Calculated properties

We ran DFT (LDA) on W4Ir2PtAg [Pmm2] (+1% biaxial strain in the (001) plane) and found that its density of states within about 0.2 eV of the Fermi level is 0.546 states/eV per atom.
We ran DFT-PBEsol on AgGa6Sn [P4/mmm] and found that its computed band gap is 0.00 eV.
Experimentally, Ti2CSn (211 MAX phase, P63/mmc) has a density of 6.36 g/cm³ (theoretical density from lattice parameters). When Ti2CSn [Ama2] is calculated with DFT-r2SCAN, the density is 5.007 g/cm³, the mean distance to the nearest neighbour is 2.030 Å, the lattice constant a is 3.189 Å, the lattice constant b is 9.269 Å, the lattice constant c is 10.16 Å and the mean distance from the Ti site to its first shell of neighbours is 1.971 Å.
When Sc2OsNi [P4/mmm] is calculated with DFT-HSE06, the mean Fermi velocity is 5.616 10⁵ m/s, the shear modulus (Hill average) is 71.95 GPa, the Young's modulus (Hill average) is 183.8 GPa, the elastic constant C11 is 268.7 GPa, the elastic constant C12 is 82.79 GPa and the elastic constant C13 is 74.63 GPa.
We ran PET-OMat-S (machine-learned potential) on Nb8Ti [I4/mmm] (-2.4% biaxial strain in the (100) plane) and found that its volume is 17.8 Å³ per atom.
When Ba3Nb2SnO9 [P-3m1] (+1% biaxial strain in the (10-10) plane) is calculated with SevenNet-0 (machine-learned potential), the volume is 14.8 Å³ per atom.
When Pb2Mg6Se4Te3S [Fmm2] is calculated with DFT-PBEsol, the hole mass (harmonic mean over directions) is 1.915 m_e.
We ran MACE-MPA-0+D3(BJ) (machine-learned potential) on SrYAuS3 [P21/m] and found that its energy of formation is -1.69 eV per atom.
When LaCuF6 [R-3] is calculated with optB88-vdW+U+SOC (remark: doubtful), the mean electron mass is 1.97 electron masses.
When CO2 [Pbcn] is calculated with HLE17 (remark: doubtful), the hole mass (harmonic mean over directions) is 4.643 m_e.
When Ta4Rh [I4/m] (+3% biaxial strain in the (001) plane, other dimensions held) is calculated with DFT-r2SCAN, the density of states within about 0.2 eV of the Fermi level is 0.769 states/eV per atom and the mean in-plane stress, positive in tension is 12.96 GPa.
We ran PET-MAD-S 1.6 (machine-learned potential) on Ti2S [P63/mmc] and found that its energy of formation is -1.17 eV per atom.
When As2O3 (phase not stated) at ambient pressure is measured, the band gap is 4.0 eV (approximate value). We ran DFT-HSE06 on arsenic(III) oxide (As2O3) [P63mc] (at 12 GPa) and found that its computed band gap is 2.17 eV.
We ran DFT-HSE06 on GeTiS2Te2 [P-3m1] (remark: doubtful: it includes the strain energy of another functional's geometry) and found that its energy of formation is -0.47 eV per atom.
We ran DFT-HSE06 on Li4SnSiS6 [P1] (+1.5% uniaxial strain along [100]) and found that its volume is 20.9 Å³ per atom.
When NiCuSn [Imma] (at 4.5 GPa) is calculated with DFT-HSE06, the computed band gap is 0.00 eV.
When Ba4BiI5 [Immm] is calculated with DFT-HSE06, the computed smallest direct gap is 1.877 eV.
We ran HSE06+D3(BJ) on TiSn3S8 [P3m1] (+1% uniaxial strain along [1-100]) and found that its computed band gap is 1.39 eV.
When BeMg7S6Se2 [P3m1] is calculated with DFT-HSE06, the density is 2.448 g/cm³, the mean distance to the nearest neighbour is 2.400 Å, the lattice constant a is 3.981 Å, the lattice constant c is 26.16 Å and the mean distance from the Be site to its 4 nearest neighbours is 2.297 Å.
We ran DFT-PBEsol on NaSrZrBiO6 [F-43m] and found that its volume is 14.1 Å³ per atom.
We ran WC on ZrPo [P63/mmc] and found that its elastic constant C44 is 63.20 GPa, its Poisson's ratio (Hill average) is 0.265, its longitudinal speed of sound in a polycrystal is 3.939 km/s, its transverse speed of sound in a polycrystal is 2.227 km/s and its elastic Debye temperature is 248.6 K.
When COS [R3m] (at 4.5 GPa) is calculated with HSE06+D3, the lowest optical phonon at the zone centre (negative if imaginary) is 159.2 cm⁻¹.
When Pb2Cd2SnS5 [I4mm] is calculated with DFT-HSE06, the energy of formation is -0.50 eV per atom.
When stillwellite-type barium borophosphate is calculated with DFT-HSE06, the computed band gap is 7.58 eV.
When Zr5Ni4Al [P4/m] (+1.6% uniaxial strain along [110]) is calculated with MACE-MPA-0 (machine-learned potential), the volume is 17.3 Å³ per atom.
We ran DFT-r2SCAN on strontium pyroniobate (Sr2Nb2O7) [Cmc21] (-3% biaxial strain in the (001) plane) and found that its mean electron mass is 1.46 electron masses.
When Fe6Si3N2 [R-3m] (at 6 GPa) is calculated with OFR2, the density of states within about 0.4 eV of the Fermi level is 0.783 states/eV per atom, the spin polarisation near the Fermi level is -15.42 % and the largest spin moment on one atom is 2.173 μB.
We ran BEEF-vdW on MoSi2-type Ti2Pd (+0.75% shear strain between [100] and [001]) and found that its density of states within about 0.2 eV of the Fermi level is 0.695 states/eV per atom, its mean Fermi velocity is 3.838 10⁵ m/s, its energy relative to the unstrained cell is 0.229 meV/atom and its shear stress is 0.625 GPa.
When NiCo3 [P4/mmm] is calculated with MACE-MPA-0 (machine-learned potential) (remark: without LO-TO splitting), the top optical phonon is 235 cm⁻¹.
We ran PET-MAD-S 1.6+D3(BJ) (machine-learned potential) on chalcopyrite AgGaS2 [I-42d] (+1.2% biaxial strain in the (100) plane) and found that its energy relative to the unstrained cell is 1.118 meV/atom and its mean in-plane stress, positive in tension is 0.672 GPa.
We ran PET-OMat-S (machine-learned potential) on Cd2Zn3Te5 [I-4m2] (remark: without LO-TO splitting) and found that its top optical phonon is 183 cm⁻¹.
When UPO [P4/nmm] is calculated with DFT-r2SCAN, the volume is 15.3 Å³ per atom.